DFT results

Task: estimate the PET-OMat-S (machine-learned potential) result for NiIrGe2 in Pmn2_1, orthorhombic (+1% biaxial strain in the (001) plane).
Answer: E(ε) − E(0) 2.148 meV/atom and mean in-plane normal stress in the tension-positive convention 2.261 GPa

Q: What does DFT-PBEsol give for ordered Cd0.5Zn0.5Se0.5Te0.5 in P3m1, trigonal (+1.6% uniaxial strain along [11-20], other dimensions held)?
A: The E(ε) − E(0) is 1.435 meV/atom and the uniaxial stress σ (positive in tension) is 1.201 GPa.

Task: estimate the SevenNet-0 (machine-learned potential) result for a 2D sheet of VYS6 (+2.4% biaxial strain in its plane).
Answer: E(ε) − E(0) 4.276 meV/atom and avg. in-plane σ2D (tension > 0) 1.112 N/m

Task: estimate the DFT-PBEsol result for NbTa5C6 in Pmmm, orthorhombic (-0.75% biaxial strain in the (001) plane).
Answer: E(ε) − E(0) 2.893 meV/atom and mean in-plane normal stress in the tension-positive convention -5.573 GPa